DFT results

| Compound | Space group | System | Method | Remark | Result |
|---|---|---|---|---|---|
| LiSiNO | R3m | - | LDA | - | computed minimum direct band gap 4.552 eV |
| Cd₂Hg₂SeTe₃ | P3m1, No. 156 | - | Stillinger-Weber (force field) | - | volume 32 Å3/atom |
| Sn7C | Pmm2 | +1.5% uniaxial strain along [001] | GGA-PBEsol | - | lowest optical phonon frequency at Γ (imaginary shown as negative) 31.67 cm-1 |
| Sn₂Se₃ (tin sesquiselenide) | C2/m, No. 12 | - | HSE06+D3(BJ) | - | density of states within about 0.4 eV of the Fermi energy 0.303 states/eV per atom |
| ScSbO₄ | P2₁/c, No. 14 | - | HSE06 | - | computed bandgap energy 4.0 eV |
| YOI | Pmmn | - | DD-r2SCANH | - | computed minimum direct band gap 5.850 eV |
| Be₄SeS₃ | I4mm, No. 107 | - | RPA@r2SCAN | - | energy relative to the composition-weighted average of BeSe and BeS in their P4/nmm forms -0.293 meV atom⁻¹ |
| SrMg₅N₂Sb₂ | I4/mmm, No. 139 | - | PET-OMat-S+D3(BJ) (machine-learned potential) | - | compression modulus 76 GPa |
| O1-nickel(IV) oxide | P3̄m1, No. 164 | +1.2% shear, axes [11̄00] and [0001] | LDA | doubtful: it relaxed to a cell whose proportions differ from the given one's by over 8% | lowest optical phonon frequency at Γ (imaginary shown as negative) 512.3 cm-1 |
| Sc₂ZrZn | P4/mmm, No. 123 | - | GGA-PBEsol | - | formation enthalpy -0.2 eV/atom |
| NbZrTa₂Si₂ | Fmm2, No. 42 | - | LDA | - | density of states within about 0.2 eV of the Fermi energy 0.611 states/eV per atom |
| SrInF₅ | P1̄, No. 2 | - | PET-MAD-S 1.6 (machine-learned potential) | - | formation enthalpy -3.3 eV/atom |